compound  space group  case  theory  calculated band gap [eV]  measured
AgHgPSe₄  Pc, No. 7  -  rMS-RPBEl  1.19  -
AlNbO₄  Pnc2, No. 30  +1.6% uniaxial strain along [100]  r2SCAN  3.49  -
MoPAs  Cmc2₁, No. 36  -2.25% biaxial strain in the (001) plane, other dimensions held  LAK  0.00  -
SrSnO₃  R3̄c, No. 167  -  vdW-DF3-opt1  1.79  SrSnO3 (perovskite, Pnma): optical gap 4.06 eV
ZrRu₄Al₃  P4/mmm, No. 123  -  r2SCAN  0.00  -
Ba₃AsCl₃  Pm3̄m, No. 221  on the lattice of Sr3AsCl3  HSEsol  0.96  -
stannite-type Cu₂ZnSnS₄  -  -  HSE06  1.16  -
K₄SeSO₆  P3m1, No. 156  -  HISS  6.42  -